r2SCAN+rVV10 gives Ca₃GeTe₄ (R3m, rhombohedral) a density of 4.64 g/cm³, a decomposition energy ΔEd (compound minus competing phases) of 26 meV atom⁻¹ and an atomization energy per atom of 4.03 eV atom⁻¹.

r2SCAN+rVV10 gives Al3BN4 (Cm) a density of 3.32 g/cm³, a decomposition energy ΔEd (compound minus competing phases) of 251 meV atom⁻¹ and an atomization energy per atom of 5.95 eV atom⁻¹.

r2SCAN+rVV10 predicts that Cu₃BS₃ (Pnma, orthorhombic) has a density of 4.56 g/cm³, a decomposition energy ΔEd (compound minus competing phases) of 75 meV atom⁻¹ and an atomization energy per atom of 4.28 eV atom⁻¹.

r2SCAN meta-GGA predicts that NdMo6As2S6 (R-3) has a density of 6.18 g/cm³, a decomposition energy ΔEd (compound minus competing phases) of 160 meV atom⁻¹ and an electronic density of states at the Fermi level N(EF) of 0.42 per eV per atom.

r2SCAN meta-GGA predicts that Rb₂LiAlF₆ (Fm3̄m, cubic) has a density of 4.02 g/cm³ and an atomization energy per atom of 4.64 eV atom⁻¹.

r2SCAN meta-GGA gives CuHf₂CS₂ (P3m1, trigonal) a density of 8.76 g/cm³, a decomposition energy ΔEd (compound minus competing phases) of 56 meV atom⁻¹, an atomization energy per atom of 6.26 eV atom⁻¹ and an electronic density of states at the Fermi level N(EF) of 0.18 per eV per atom.

r2SCAN meta-GGA predicts that RbKLi2Mn4As4 (Cm) has a density of 3.88 g/cm³, a decomposition energy ΔEd (compound minus competing phases) of 72 meV atom⁻¹ and an atomization energy per atom of 3.05 eV atom⁻¹.

r2SCAN+rVV10 gives Cu₄BC₃N₂ (P3m1, trigonal) a density of 6.26 g/cm³, an atomization energy per atom of 5.57 eV atom⁻¹ and an electronic density of states at the Fermi level N(EF) of 0.268 per eV per atom.

DFT (PBEsol) predicts that KLiCo2Ga5 (I4/mcm) has a density of 5.32 g/cm³, a decomposition energy ΔEd (compound minus competing phases) of 253 meV atom⁻¹ and an electronic density of states at the Fermi level N(EF) of 0.64 per eV per atom.

r2SCAN meta-GGA gives Ta₂TcB₂ (Pmmn, orthorhombic) a density of 13.49 g/cm³, a decomposition energy ΔEd (compound minus competing phases) of 51 meV atom⁻¹, an atomization energy per atom of 7.62 eV atom⁻¹ and an electronic density of states at the Fermi level N(EF) of 0.33 per eV per atom.

HSEsol predicts that AgMg₇Hg₂₃BS₃₂ (Cm, monoclinic) has a density of 6.47 g/cm³ and a decomposition energy ΔEd (compound minus competing phases) of 35 meV atom⁻¹.

r2SCAN+U gives Ba₂ScWO₆ (R3̄m, rhombohedral) a density of 7.22 g/cm³ and a decomposition energy ΔEd (compound minus competing phases) of 14 meV atom⁻¹.